First-principles data

| crystal | space group | functional | cell volume per atom [Å^3/atom] |
|---|---|---|---|
| Ba4Hf3O10 | I4/mmm | r2SCAN+D3(BJ)-ATM+SOC | 15.4 |
| trigonal Zn3Hg2CdS6 | #156 | Stillinger-Weber (force field) | 22.3 |